the transition state for diffusion of B into the Si-terminated C49-TiSi2(021) surface, axes a < c < b, 1.2 B atoms/nm², between its most stable site up to 2.37 Å deep and that 2.37 to 4.73 Å deep by rev-vdW-DF2 (remark: the real surface would probably be partly covered by its own adatoms; the saddle leads to a state with a displaced host atom) => B height above the topmost atoms of the clean surface -2.75 Å, distance between B and the closest Si atom 1.91 Å, distance between B and the closest Ti atom 2.30 Å, Bader charge on B -1.73 e
Si-doped InAlP₂ (P-4m2, 1.4×10²¹ cm⁻³, 12.5% of Al sites substituted), ordered alloy supercell, periodic charge-neutral doping, pristine r2SCAN lattice constants, SOC not included by LAK on r²SCAN geometries (remark: not checked against measurements) => E_F − E_C (rigid-band approximation, undoped host at the same electron concentration) 0.358 eV, rigid-band DOS at E_F of the host at the same n-type carrier concentration 7.4e+21 per eV per cm³
VN in Fm-3m, in tension along [110], other stresses relaxed by DFT (r2SCAN) (remark: in r2SCAN the structure is unstable, or nearly so, even before it's strained) => energy relative to the unstrained structure at 45% tensile strain 860.5 meV per atom, energy relative to the unstrained structure at 47.5% tensile strain 925.6 meV per atom
GaEt3 adsorbed on aminated monoclinic HfO2(001), with 3.8 bridging NH2 and 3.8 bridging OH per nm², molecularly adsorbed at 0.95 per nm² by RPBE-D3//r²SCAN+rVV10 (remark: not checked against measurements; the surface is metastable, as it has a lower form) => binding energy to the surface (negative if bound) -1.06 eV
O interstitial near the amorphous HfO₂/amorphous Al₂O₃ interface, a-HfO₂ side, 1.8 Å from interface 1, nearest neighbors 2 Al and 1 O (q = +2), 4 Al (q = -2) by TASK (remark: one site in one model; one charge is only metastable; the glass itself may hold the carrier; the defect moves or rebonds away from this site; its depth differs with its charge; the same calculation in HSE06 missed its lab check) => +2/+1 CTL referenced to the VBM of amorphous HfO₂ -0.17 eV, +2/0 CTL referenced to the VBM of amorphous HfO₂ -0.07 eV
amorphous ternary oxide containing gallium and zinc in a mole ratio of 1 to 1, O atom (neighbours Ga at 1.86 Å (which has 4 O), Ga at 1.98 Å (5 O), Zn at 2.01 Å (4 O), Zn at 2.18 Å (5 O); 3.94 Å from the defect) at interstitial H (charge -1; as H on metal; nearest metals Zn at 1.6 Å, Zn at 1.7 Å, Ga at 3.2 Å, Ga at 3.2 Å and Ga at 3.5 Å) by r²SCAN ΔSCF (remark: not checked against measurements; a learned potential made the glass; usually not the lowest form at this charge; includes a lasting rearrangement of the glass; without the cell's charged background, about 0.2 eV higher per unit of positive charge) => O 1s XPS binding energy shift vs. the mean over O atoms in the defect-free film -0.04 eV
the gas-phase abstraction Pt(CH3)2(cod) + O → Pt(cyclo[CH2CH2CHCHCH2CHCHCH])(CH3)2 + OH, cod: 1,5-cyclooctadiene by transition-state theory with Eckart tunneling on r²SCAN-D4//ωB97X-D3(BJ) (remark: not checked against measurements; overstated, as the saddle lies below the reactants) => log10 k_HPL at 100 °C (k in cm³/molecule/s) -9.2, log10 k_HPL at 200 °C (k in cm³/molecule/s) -9.2, log10 k_HPL at 300 °C (k in cm³/molecule/s) -9.2, log10 k_HPL at 400 °C (k in cm³/molecule/s) -9.1
F-43m phase of GaAs with Sb-for-As substitution at 6.25% of the As positions (doping level 1.4×10²¹ cm⁻³), neutral dopants on a regular lattice, r2SCAN cell of the dopant-free crystal, SOC off by TASK on r²SCAN geometries (remark: not checked against measurements) => electron–dopant coupling strength (RMS matrix element × cell volume, Δk = 1.11 Å⁻¹, 0.41 eV from the CB edge) 46 eV Å³
Nb₂O₅ (amorphous), one Kr atom by r²SCAN on r²SCAN+rVV10 geometries (remark: not checked against measurements; a learned potential made the glass) => E(host + gas) − E(host) − E(free gas) at the most stable site (median of 5 cells) 0.67 eV
SiH₃Cl* dissociation to SiH₂Cl* and H* on the Co/Si-terminated CoSi(100) surface at a preadsorbed CO coverage of 3.4 nm⁻², periodic surface cell of 1.17 square nanometres by r²SCAN+rVV10//rev-vdW-DF2 (remark: the same calculation in rev-vdW-DF2 missed its lab check on clean surfaces' barriers; the slab's lower magnetic state isn't used; the clean surface's value is doubtful) => E_TS(covered) − E_TS(clean), both relative to the gas phase -0.13 eV
aqueous H₂O₂ oxidation of Si–H in SiH(SiH₃)₂-H with HF present, a cluster model of Si, concerted oxidation pathway, 3 extra explicit waters, 1 mol L⁻¹ pre-associated etchant by PBE0-D3(BJ)/SMD//B3LYP-D4 (remark: this method missed its lab check) => Δ‡G at 25 °C (greatest increase from the reactants or any preceding local minimum) 130.7 kJ mol⁻¹, base-10 logarithm of the per-bond Eyring rate in s⁻¹ at 25 °C and a pre-associated etchant concentration of 1 mol L⁻¹ -10.1
Ge(001)-(2×1):Cl, reaction AsH3(g) + Cl* → AsH2* + HCl(g) (exchange with a surface group; the two bonds swap partners) at a surface Sn atom next to Ge, 2.56 nm² simulation cell by transition-state theory on ωB97M-V//r²SCAN+rVV10 (remark: not checked against measurements) => log rate (base 10, s⁻¹ per free site) with the gas at 1 Torr as the initial state, at 300 °C -4.0, log rate (base 10, s⁻¹ per free site) with the gas at 1 Torr as the initial state, at 400 °C -3.1, log rate (base 10, s⁻¹ per free site) with the gas at 1 Torr as the initial state, at 500 °C -2.4, log10 of the rate constant in s⁻¹ from the adsorbed state at 300 °C 4.4, log10 of the rate constant in s⁻¹ from the adsorbed state at 400 °C 5.5, log10 of the rate constant in s⁻¹ from the adsorbed state at 500 °C 6.4
monoclinic zirconia in P2₁/c, no. 14, Ti_Zr–C_O center, charge +1, spin 1/2, on the O site with 3 Zr at a mean 2.09 Å, about C1 symmetry, nucleus: Zr with 6 O at 2.04 to 2.28 Å and 1 C at 2.69 Å, 2.69 Å from the atom with the most spin by r²SCAN on HSE06 geometries (remark: hardly checked against measurements for such a metal; this charge is never the stable one; the isotropic part lacks core polarization; in a test radical the isotropic part was over 25% off the all-electron value) => ⁹¹Zr dipolar hyperfine term T (A∥ = a_iso + 2T) -1.88 MHz
bare α-Al2O3(0001), reaction Al* + 2 Zn(CH3)2(g) → [2 Zn in Al's place, with 1 CH3 adsorbed]* + Al(CH3)3(g) at a top Al atom (originally bonded to 3 O), 1.37 nm² cell by r²SCAN+rVV10 (remark: not checked against measurements) => calculated reaction energy of the conversion reaction 1.07 eV
initially bare GaN(10-10), after replacing 2 N by 3 O at 3.0 places per nm², reaction 2 N(surface) + 3 H2O(g) → 3 O(surface) + 2 NH3(g), in-plane supercell area: 0.99 nm2 by r²SCAN+rVV10 (remark: not checked against measurements) => mean reaction energy between zero coverage and this coverage -3.09 eV, mean energy of reaction for raising the coverage from 2.0 per nm² to this value -2.75 eV
cubic Rh (rhodium) in Fm3̄m, no. 225, Ca_Rh defect by DFT (r2SCAN) (remark: not checked against measurements) => solution energy of Ca relative to bulk Ca 0.37 eV
arsenic vacancy near the interface between Al₂O₃ and In-terminated InAs(001), 8.2 Å into the InAs from interface 2, the lower cation-terminated (001) face of InAs against Al2O3, at a site bonded to 4 In by hybrid DFT (HSE06) (remark: one site in one model; shallow levels aren't counted) => lowest-energy charge state over the entire InAs bandgap 1 e
bixbyite indium oxide in Ia3̄, no. 206, Br_O defect, net magnetization 1 μB (q = +2), 0 μB (q = +1) by DD-r²SCAN (remark: such barriers missed their lab check, and real ones can be far lower) => classical electron-capture energy barrier from the crossing of the configuration-coordinate curves, initial charge +2 0.33 eV
SiF₂N(CH₃)₂* → SiFN(CH₃)₂* + F* on Si-terminated HfSi(210) (b < c < a) by RPBE//rev-vdW-DF2 => energy barrier for the surface reaction from the adsorbed initial state 0.26 eV
alpha-bismuth telluride, Re_Bi defect by hybrid DFT (HSE06) (remark: spin-orbit coupling matters here, and is left out; less sure for a partly filled d or f shell; this method missed its lab check) => (+1/0) CTL above the VBM 0.69 eV, (+1/0) CTL below the CBM 0.17 eV
β-Si3N4 in P63/m, Al on Si's site next to B on Si's site, charge -1, spin 1/2, about Cs symmetry, nucleus: B with 4 N at 1.59 to 1.63 Å, part of the defect, 1.63 Å from the atom with the most spin by hybrid DFT (HSE06) (remark: in a test radical the isotropic part was over 25% off the all-electron value) => principal ¹¹B hyperfine coupling constant of smallest magnitude -14.3 MHz, middle ¹¹B hyperfine tensor eigenvalue (ordered by magnitude) -20.2 MHz, boron-11 HFC principal value (largest in magnitude) -21.4 MHz, core-polarization contribution to the ¹¹B isotropic hyperfine coupling constant 2.01 MHz
wurtzite AlN with Ca on 6.25% of the cation sites and compensating vacancies on 2.08% of the N sites, stress-free, one quasi-random Al45Ca3N47 cell, uniform polarization reversal through the layered hexagonal structure by HSE06 on r²SCAN+rVV10 geometries => computed band gap E_g (at the transition state) 2.19 eV
a-InGaZnO (In:Ga:Zn = 5:1:3), O atom (neighbours Ga at 1.81 Å (which has 4 O), In at 2.10 Å (6 O), In at 2.27 Å (5 O); 3.37 Å from the defect) at an O vacancy (charge 0; the missing O was bonded to 4 In; nearest metals In at 1.8 Å, In at 1.9 Å, In at 1.9 Å, In at 3.6 Å and In at 3.7 Å), broadening = 1 eV, energy calibrated to expt. ZnO peak by r²SCAN with a full core hole (remark: such values missed their lab check; a learned potential made the glass) => O K-edge XANES onset energy at σ = 0.25 Mb 531.67 eV, intensity-weighted mean energy of the O K-edge absorption (528–548 eV) 538.41 eV, energy of the 1st of 2 peaks in the oxygen K-edge X-ray absorption spectrum 533.6 eV, energy of the 2nd of 2 peaks in the O K-edge XANES 537.9 eV
a-InGaZnO (In:Ga:Zn = 10:1:1), In atom (bonded to 6 O; to 5 O without the defect; 2.54 Å from the defect) at interstitial H (charge +1; as a hydroxyl; nearest metals In at 2.5 Å, In at 2.6 Å, In at 2.6 Å, In at 2.8 Å and In at 3.1 Å) by HSE06 on r²SCAN geometries (remark: such values missed their lab check, which had only other elements; a learned potential made the glass; includes a lasting rearrangement of the glass; the sign means little, as η is near 1) => ¹¹⁵In quadrupole coupling C_Q (eQV_zz/h) -146 MHz